{"formula": "short-circuited IrAl(110)/HfO2(001)/IrAl(110) capacitor with a ferroelectric Pca2_1 film", "case": "8 cation planes thick, CsCl-type IrAl strained to fit the film, abrupt single-domain model, polarization counted from cubic fluorite, polarized from bottom to top, with one O moved from the film's outermost layer into the electrode at the bottom interface, one per 79 Å², neutral cell, planes counted from the interface that the polarization points away from", "xc": "r²SCAN+rVV10", "remark": "not checked against measurements", "electronic density of states D(EF) in cation layer 1 [per eV per cation]": 0.069, "electronic density of states D(EF) in cation layer 2 [per eV per cation]": 0.0032, "electronic density of states D(EF) in cation layer 3 [per eV per cation]": 0.00029, "electronic density of states D(EF) in cation layer 4 [per eV per cation]": 1.8e-05, "electronic density of states D(EF) in cation layer 5 [per eV per cation]": 2.3e-05, "electronic density of states D(EF) in cation layer 6 [per eV per cation]": 0.00029}
{"formula": "a shorted capacitor of wurtzite AlN (0001) between O-ended RuO2(101) electrodes", "case": "8 cation planes thick, rutile RuO2 strained to fit the film, single domain, polarized from bottom to top, with one N vacancy in the outermost layer at the top interface, one per 50 Å², neutral cell, planes counted from the interface that the polarization points away from", "xc": "r²SCAN+rVV10", "remark": "not checked against measurements; an electrode reconstructed", "electronic density of states D(EF) in cation layer 1 [per eV per cation]": 0.0089, "electronic density of states D(EF) in cation layer 2 [per eV per cation]": 0.00079, "electronic density of states D(EF) in cation layer 3 [per eV per cation]": 9e-05, "electronic density of states D(EF) in cation layer 4 [per eV per cation]": 1.7e-05, "electronic density of states D(EF) in cation layer 5 [per eV per cation]": 3.9e-05, "electronic density of states D(EF) in cation layer 6 [per eV per cation]": 0.00041}